Calculated properties

orthorhombic Nb$_4$CN (Cmmm, No. 65), in the unit cell of Hf$_4$CN | r2SCAN+D3(BJ)-ATM | electronic density of states near the Fermi level (within about 0.2 eV) 0.727 states/eV per atom
tetragonal HfTiNbSn (P4mm, No. 99) | WC | electronic density of states near the Fermi level (within about 0.2 eV) 0.733 states/eV per atom | avg. Fermi velocity v$_F$ 3.630 10⁵ m/s
hexagonal Zr$_3$CuAl$_3$Ge$_2$ (P-62m, No. 189) | LDA (remark: doubtful: the average over energy may be far from the value at the Fermi level itself, and can even change the other way) | electronic density of states near the Fermi level (within about 0.2 eV) 0.331 states/eV per atom
tetragonal ScZrRuCo (P4mm, No. 99), (100) in-plane biaxial strain of -1.2% | TPSS | electronic density of states near the Fermi level (within about 0.2 eV) 0.429 states/eV per atom
rhombohedral Zr$_3$N$_2$ (R-3c, No. 167) | LDA | electronic density of states near the Fermi level (within about 0.2 eV) 0.437 states/eV per atom
MgIr2In (Fm-3m) | HSEsol | electronic density of states near the Fermi level (within about 0.2 eV) 0.211 states/eV per atom | avg. Fermi velocity v$_F$ 12.19 10⁵ m/s
rhombohedral NbBS (R-3m, No. 166) | LDA | electronic density of states near the Fermi level (within about 0.2 eV) 0.211 states/eV per atom
hexagonal ScRh$_3$B$_2$ (P6/mmm, No. 191) | HSE06 | electronic density of states near the Fermi level (within about 0.2 eV) 0.282 states/eV per atom | arithmetic mean of the Voigt and Reuss shear moduli 118.8 GPa | Young's modulus (Voigt–Reuss–Hill average) 306.4 GPa | elastic stiffness constant C$_{11}$ 398.2 GPa | elastic stiffness constant C$_{12}$ 144.8 GPa | elastic stiffness constant C$_{13}$ 181.9 GPa
trigonal La$_3$O$_2$S (P-3m1, No. 164), in the unit cell of La$_3$N$_2$S | PBEsol+D3(BJ) | electronic density of states near the Fermi level (within about 0.2 eV) 0.445 states/eV per atom
IrCoAl2 (Fm-3m), on the lattice of IrRhAl2 | HSE06 | electronic density of states near the Fermi level (within about 0.2 eV) 0.282 states/eV per atom | spin polarization near the Fermi level -1.14 % | highest spin magnetic moment among all atomic sites 1.456 μB
trigonal HfNb$_2$VN$_4$ (P3m1, No. 156) | r²SCAN | electronic density of states near the Fermi level (within about 0.2 eV) 0.233 states/eV per atom
La2InCuSi2 (P-6m2), on the lattice of La2AgCuSi2 | HSE06 | electronic density of states near the Fermi level (within about 0.2 eV) 0.550 states/eV per atom
Pb5Ge2Si3 (Imm2), on the lattice of Sn5Ge2Si3 | r²SCAN | electronic density of states near the Fermi level (within about 0.2 eV) 0.184 states/eV per atom
Ta3W2Ti (P4/mmm) | r²SCAN | electronic density of states near the Fermi level (within about 0.2 eV) 1.080 states/eV per atom | direction-averaged ω$_p$ 5.875 eV | free-carrier plasma energy in the ab plane 6.637 eV | Drude plasma energy ħω_p along the c axis 3.929 eV | ρ$_{0λ}$ averaged over transport directions 6.995 10⁻¹⁶ Ω m² | basal-plane ρλ 5.399 10⁻¹⁶ Ω m²
tetragonal HfTiAg$_2$ (P4mm, No. 99) | r²SCAN | electronic density of states near the Fermi level (within about 0.2 eV) 0.553 states/eV per atom | avg. Fermi velocity v$_F$ 4.259 10⁵ m/s
Zr4CN (Cmmm), -2% biaxial strain in the (010) plane | r²SCAN | electronic density of states near the Fermi level (within about 0.2 eV) 0.563 states/eV per atom | energy difference ΔE with respect to the unstrained lattice 16.32 meV atom⁻¹ | average in-plane normal stress (+ tensile, − compressive) -8.055 GPa
cubic BaSrAgBi (F-43m, No. 216), in the unit cell of BaCaAgBi | TM | electronic density of states near the Fermi level (within about 0.2 eV) 0.081 states/eV per atom
cubic MgZrCo$_4$ (F-43m, No. 216) | PBEsol | electronic density of states near the Fermi level (within about 0.2 eV) 1.253 states/eV per atom | spin polarization near the Fermi level -48.92 % | arithmetic mean of the Voigt and Reuss shear moduli 72.25 GPa | Young's modulus (Voigt–Reuss–Hill average) 189.8 GPa | elastic stiffness constant C$_{11}$ 246.7 GPa | elastic stiffness constant C$_{12}$ 131.2 GPa
cubic BaScO$_3$ (Pm-3m, No. 221) | mBEEF | electronic density of states near the Fermi level (within about 0.2 eV) 1.130 states/eV per atom
SrLaPt2P2 (P-3m1) | r²SCAN | electronic density of states near the Fermi level (within about 0.2 eV) 0.197 states/eV per atom | direction-averaged ω$_p$ 3.804 eV | free-carrier plasma energy in the ab plane 4.635 eV | Drude plasma energy ħω_p along the c axis 0.662 eV | ρ$_{0λ}$ averaged over transport directions 27.11 10⁻¹⁶ Ω m² | basal-plane ρλ 18.25 10⁻¹⁶ Ω m²
cubic CdPd$_2$Cu (Fm-3m, No. 225) | HSE06 | electronic density of states near the Fermi level (within about 0.2 eV) 0.142 states/eV per atom | arithmetic mean of the Voigt and Reuss shear moduli 41.14 GPa | Young's modulus (Voigt–Reuss–Hill average) 111.6 GPa | elastic stiffness constant C$_{11}$ 152.9 GPa | elastic stiffness constant C$_{12}$ 117.8 GPa | elastic stiffness constant C$_{44}$ 71.90 GPa
tetragonal SrCa$_4$Mg (P4/mmm, No. 123) | HSE06 | electronic density of states near the Fermi level (within about 0.2 eV) 0.804 states/eV per atom | arithmetic mean of the Voigt and Reuss shear moduli 9.80 GPa | Young's modulus (Voigt–Reuss–Hill average) 24.74 GPa | elastic stiffness constant C$_{11}$ 29.87 GPa | elastic stiffness constant C$_{12}$ 8.58 GPa | elastic stiffness constant C$_{13}$ 15.12 GPa
CuPtAl2 (Pmmm), on the lattice of IrPtAl2 | r²SCAN | electronic density of states near the Fermi level (within about 0.2 eV) 0.290 states/eV per atom | avg. Fermi velocity v$_F$ 8.161 10⁵ m/s | direction-averaged ω$_p$ 6.727 eV | ρ$_{0λ}$ averaged over transport directions 10.14 10⁻¹⁶ Ω m²
orthorhombic ScW$_5$ (Cmmm, No. 65) | HSE06 | electronic density of states near the Fermi level (within about 0.2 eV) 0.530 states/eV per atom
tetragonal Ta$_2$Ti$_2$GeSi (P4mm, No. 99), in the unit cell of Zr$_2$Ti$_2$GeSi | r²SCAN | electronic density of states near the Fermi level (within about 0.2 eV) 0.730 states/eV per atom
rhombohedral Lu$_2$PbI$_2$ (R-3m, No. 166), (0001) in-plane biaxial strain of -2.25% | BEEF-vdW | electronic density of states near the Fermi level (within about 0.2 eV) 0.168 states/eV per atom | energy difference ΔE with respect to the unstrained lattice 7.593 meV atom⁻¹ | average in-plane normal stress (+ tensile, − compressive) -1.308 GPa
orthorhombic TiRhPtAu (Pmmm, No. 47), in the unit cell of ZrRhPtAu | WC+SOC (remark: doubtful: the average over energy may be far from the value at the Fermi level itself, and can even change the other way) | electronic density of states near the Fermi level (within about 0.2 eV) 0.464 states/eV per atom
CoNi3 (R-3m), +2.4% biaxial strain in the (0001) plane | HISS (remark: doubtful: it relaxed to a cell whose proportions differ from the given one's by over 8%) | electronic density of states near the Fermi level (within about 0.2 eV) 0.277 states/eV per atom | spin polarization near the Fermi level -24.16 % | highest spin magnetic moment among all atomic sites 2.002 μB | energy difference ΔE with respect to the unstrained lattice 8.942 meV atom⁻¹ | average in-plane normal stress (+ tensile, − compressive) 4.571 GPa; vs measured: unstrained CoNi3 (Fm-3m): ordered moment 1.9 μB (for Co, neutron diffraction)
hexagonal Y$_3$PdZn$_3$Si$_2$ (P-62m, No. 189) | PBEsol | electronic density of states near the Fermi level (within about 0.2 eV) 0.446 states/eV per atom | arithmetic mean of the Voigt and Reuss shear moduli 49.41 GPa | Young's modulus (Voigt–Reuss–Hill average) 126.3 GPa | elastic stiffness constant C$_{11}$ 144.2 GPa | elastic stiffness constant C$_{12}$ 38.98 GPa | elastic stiffness constant C$_{13}$ 92.61 GPa
TiIr4Al5 (P4/mmm) | r²SCAN | electronic density of states near the Fermi level (within about 0.2 eV) 0.279 states/eV per atom
cubic PbNbO$_3$ (Pm-3m, No. 221) | r2SCAN-L | electronic density of states near the Fermi level (within about 0.2 eV) 0.409 states/eV per atom
NiCu2Pt (P4/mmm) | PBEsol+SOC | electronic density of states near the Fermi level (within about 0.2 eV) 1.213 states/eV per atom